HSE06@PBE predicts that a two-dimensional (2D) nanosheet of orthorhombic tungsten molybdenum oxide (WMoO6) (space group Pmc2_1, orthorhombic) (N = 2 layers) has a calculated direct band gap of 3.196 eV.
PBE+D3 predicts that the (0 1 0) surface plane of orthorhombic magnesium cadmium zinc telluride (MgCd2Zn2Te5) (space group Imm2, orthorhombic) (t_film = 4.5 Å) has a calculated direct band gap of 2.424 eV.